crystal; space group; theory; result
Ag4AuZn2; Pbam; r2SCAN; "Ag 4d partial density of states at the Fermi level per eV per Ag atom 0.037; Au 5d partial density of states at the Fermi level per eV per Au atom 0.055; Zn 3d partial density of states at the Fermi level per eV per Zn atom 0.005"
Ta4V9; R-3m; r2SCAN; "Ta 5d partial density of states at the Fermi level per eV per Ta atom 0.59; V 3d partial density of states at the Fermi level per eV per V atom 0.89"
La6PdAu2; P21/c; r2SCAN; "La 5d partial density of states at the Fermi level per eV per La atom 1.14; La 4f partial density of states at the Fermi level per eV per La atom 0.12; Pd 4d partial density of states at the Fermi level per eV per Pd atom 0.11; Au 5d partial density of states at the Fermi level per eV per Au atom 0.059"
Sc5ZrIr4; P4/mmm; r2SCAN; "Sc 3d partial density of states at the Fermi level per eV per Sc atom 0.32; Zr 4d partial density of states at the Fermi level per eV per Zr atom 1.85; Ir 5d partial density of states at the Fermi level per eV per Ir atom 0.17"